First-principles data

Calculations on La₄NiMn₃O₁₂ (P1̄) with r2SCAN+rVV10 yield a mass density of 6.93 g cm⁻³, an energy relative to competing phases of 1 meV/atom, an E_coh per atom of 6.32 eV/atom and an electronic density of states at the Fermi level N(E_F) of 0.06 per eV per atom.